First-principles data

Within DFT-HSE06, orthorhombic ordered BaZr₀.₅Ti₀.₅O₃ [Amm2, no. 38] (biaxially strained by -1.5% in the (001) plane) is found to have a computed minimum direct energy gap of 4.656 eV.
rhombohedral ordered Zn₁.₅Cd₀.₅Sn₀.₅Si₀.₅O₄ [R3m, no. 160] was studied in MACE-MPA-0 (machine-learned potential), where its mean atomic volume equals 11.7 Å3/atom.